Task: estimate the rev-vdW-DF2 result for the elementary step CO2* → CO* + O* at the Hf/N-terminated (100) surface of HfN (remark: this method missed its lab check).
Answer: activation energy from the adsorbed reactant 0.39 eV and transition-state energy referenced to the vapour-phase reactant -1.30 eV

Task: estimate the RPBE//rev-vdW-DF2 result for Si2H6(ad) → 2 SiH3(ad) on Si-terminated TaSi2(10-12), precovered with 11.8 Si per nm² (slab area 1.53 × 10⁻¹⁴ cm² per cell) (remark: the reactant is unbound in this method, so this means little).
Answer: activation energy from the adsorbed reactant 1.25 eV

Q: What does r2SCAN+rVV10//rev-vdW-DF2 give for the reaction AlCpCl2* → AlCpCl* + Cl* on Al/Cu-terminated θ-CuAl2(101) (remark: the same calculation in rev-vdW-DF2 missed its lab check)?
A: The activation energy from the adsorbed reactant is 0.10 eV and the transition-state energy referenced to the vapour-phase reactant is -1.70 eV.

Q: What does r2SCAN+rVV10//rev-vdW-DF2 give for the reaction Al(CH3)2Cl* → Al(CH3)Cl* + CH3* on Al/Rh-terminated RhAl(110) precovered with 15.8 Al per nm² (1.01 nm² cell) (remark: the same calculation in rev-vdW-DF2 missed its lab check on clean surfaces' barriers; the surface itself rearranges)?
A: The activation energy from the adsorbed reactant is 0.08 eV, the transition-state energy referenced to the vapour-phase reactant is -1.23 eV and the transition-state energy relative to that on the clean surface, both referenced to the gas phase is 0.61 eV.

Q: What does RPBE//rev-vdW-DF2 give for the reaction CoO(iPr-amd)* → Co(iPr-amd)* + O* on Co(0001) (iPr-amd: N,N'-diisopropylacetamidinate) (remark: the barrier may be far too high, as the path may not begin at the reactant's lowest pose)?
A: The activation energy from the adsorbed reactant is 0.35 eV.

Task: estimate the rev-vdW-DF2 result for the loss of one H atom from adsorbed CHCHCC(O)CH2CH2CC to the Ir(100) surface, leaving CCHCC(O)CH2CH2CC* and H* (remark: this method missed its lab check).
Answer: activation energy from the adsorbed reactant 1.18 eV

Task: estimate the rev-vdW-DF2 result for the reaction Al(N(CH3)2)(CH3O)* → Al(CH3O)* + N(CH3)2* on Al-terminated D023-ZrAl3(110) (remark: this method missed its lab check).
Answer: activation energy from the adsorbed reactant 0.87 eV

Task: estimate the optB88-vdW//rev-vdW-DF2 result for the reaction Ta(CH3O)4(NH2)* → Ta(CH3O)4(NH)* + H* on N-terminated ε-TaN(10-11) (remark: the same calculation in rev-vdW-DF2 missed its lab check; a bond is so stretched that an adsorbate may be little more than its pieces).
Answer: activation energy from the adsorbed reactant 1.16 eV

Q: What does r2SCAN+rVV10//rev-vdW-DF2 give for the dissociation step Ni(PF3)4(ad) → Ni(PF3)3(ad) + PF3(ad) on Ni/Si-terminated NiSi(111) precovered with 2.6 × 10¹⁴ Si atoms/cm² (slab area 1.54 × 10⁻¹⁴ cm² per cell) (remark: the same calculation in rev-vdW-DF2 missed its lab check on clean surfaces' barriers)?
A: The activation energy from the adsorbed reactant is 1.17 eV and the transition-state energy referenced to the vapour-phase reactant is 0.54 eV.

Task: estimate the optB88-vdW//rev-vdW-DF2 result for the reaction Co(tmeda)Cl2* → CoCl2* + tmeda* on Co/Si-terminated CoSi(100) precovered with 6.4 Cl per nm² (1.56 nm² cell, tmeda: tetramethylethylenediamine) (remark: the same calculation in rev-vdW-DF2 missed its lab check on clean surfaces' barriers; the barrier may be far too high, as the path may not begin at the reactant's lowest pose; only an estimate, as no saddle converged).
Answer: activation energy from the adsorbed reactant 0.91 eV

Q: What does rev-vdW-DF2 give for the reaction Ru(C6H6)(chd)* → Ru(cyclo[CH2CHCHCHCHCH])(C6H6)* + H* on Al-terminated RuAl(100) precovered with 4.3 C2H5 per nm² (1.61 nm² cell, chd: 1,3-cyclohexadiene) (remark: this method missed its lab check on clean surfaces' barriers)?
A: The activation energy from the adsorbed reactant is 1.05 eV, the transition-state energy referenced to the vapour-phase reactant is 0.53 eV and the transition-state energy relative to that on the clean surface, both referenced to the gas phase is 0.41 eV.

Task: estimate the optB88-vdW//rev-vdW-DF2 result for HCOOH* → COOH* + H* on Mo(321) precovered with 3.6 N(CH3)2/nm² (slab area 1.11 × 10⁻¹⁴ cm² per cell) (remark: the same calculation in rev-vdW-DF2 missed its lab check on clean surfaces' barriers).
Answer: activation energy from the adsorbed reactant 0.27 eV, reverse activation energy relative to the separately adsorbed products 1.05 eV and transition-state energy relative to that on the clean surface, both referenced to the gas phase 0.13 eV